PBEsol ΔSCF on r²SCAN+rVV10 geometries gives an F atom (bonded to Cl, and to Zr of the surface; one of 2 alike) of intact adsorbed ClF3 on bare m-ZrO2(-111) surface (adsorbate coverage of 0.75 per nm²) (remark: not checked against measurements; at best metastable, as a reacted form is lower; less sure, as electrons probably drifted into a level that the hole pulls down) a F 1s chemical shift referenced to F bonded to Cl in gas-phase ClF3 (F–Cl 1.71 Å) of -2.61 eV. PBEsol ΔSCF on r²SCAN+rVV10 geometries predicts that an F atom (in a molecule with no bond to the surface; bonded to C; one of 6 alike) of intact adsorbed hexafluoroacetylacetone (enol) on a-Si3N4 surface at coverages of 4.3 nm⁻² for NH2 and 4.3 nm⁻² for NH (adsorbate coverage of 0.86 per nm²) (remark: not checked against measurements; one small patch, and a learned potential made the glass; the surface is metastable, as it has a lower form; at best metastable, as a reacted form is lower; less sure, as electrons probably drifted into a level that the hole pulls down) has a core-level F 1s binding-energy shift relative to F bonded to C in gaseous Hhfac, a mean over 6 such atoms of -1.71 eV.